Q: What does HSE give for Cd3SeI4 (P1)?
A: The average volume per atom is 41 Å³/atom.

Task: estimate the r²SCAN result for Ba2Ti2O5 (No. 123).
Answer: calculated density 5.78 g cm⁻³, decomposition energy (negative if stable) 49 meV per atom, cohesive energy per atom 6.21 eV atom⁻¹ and density of states at the Fermi level 0.19 per eV per atom

Q: What does r2SCAN+U give for ZnMnO3 (R-3)?
A: The theoretical E_g (direct) is 2.14 eV.

Task: estimate the r²SCAN result for Ti5CuP3 (No. 38).
Answer: calculated density 5.18 g cm⁻³, decomposition energy (negative if stable) 36 meV per atom and density of states at the Fermi level 0.46 per eV per atom

As measured, KNaThF6 (P-3) has a density of 4.985 g/cm³ (direct density measurement).
Q: What does r2SCAN+rVV10 give for KNaThF6 (No. 147)?
A: The calculated density is 5.15 g cm⁻³, the decomposition energy (negative if stable) is -4 meV per atom and the cohesive energy per atom is 5.43 eV atom⁻¹.

Q: What does GGA-PBEsol give for Ti2Fe3SbTe (Fd-3m) (remark: the magnetic order is undecided)?
A: The magnetic moment per atom is 0.2 μ_B/atom.

Q: What does r²SCAN give for Ba(PF6)2 (P-1)?
A: The r2SCAN high-frequency relative permittivity is 1.98.

Q: What does r²SCAN give for CaY2ZrO6 (No. 146)?
A: The theoretical electronic band gap is 5.3 eV.

Task: estimate the r2SCAN+rVV10 result for ordered CdAs0.5P1.5 (No. 7).
Answer: average volume per atom 24 Å³/atom

Q: What does r²SCAN give for Ra3BaO4 (No. 194)?
A: The magnetic moment per atom is 0.0 μ_B/atom.

As measured, ThAl3 (P63/mmc) has a density of 6.14 g/cm³ (hexagonal, powder, experimental density; X-ray density is identical).
Q: What does r²SCAN give for ThAl3 (No. 194)?
A: The calculated density is 6.13 g cm⁻³, the cohesive energy per atom is 4.61 eV atom⁻¹ and the density of states at the Fermi level is 0.551 per eV per atom.

Q: What does r2SCAN, on the structure from HSE06, of the electrons alone, at long wavelengths give for Hf2N2S (No. 164)?
A: The refractive index from the r2SCAN meta-GGA is 2.814 and the birefringence calculated with r²SCAN is 0.024.